Calculations on rhombohedral Hg<sub>4</sub>PbSeTe<sub>4</sub> [No. 160] with DFT-PBEsol yield a cell volume per atom of 35.5 Å³ per atom.